First-principles data

Within r²SCAN, I substituting for Te (site 4 of 7) in cadmium mercury zinc telluride (Cd2Hg4ZnTe7) (Cm) (1 in 21) is found to have a unit cell dimension a of 8.031 Å, a lattice parameter b of 4.635 Å, a length of lattice vector c of 26.40 Å, a mean distance between the dopant and its 4 nearest neighbours of 3.070 Å and an atomic volume change ΔΩ/Ω0 of 1.456 %.

lithium silver chloride (LiAg3Cl4) (I-42m) was studied in rSCAN (remark: doubtful: it includes the strain energy of another functional's geometry), where its E_form equals -0.94 eV per atom.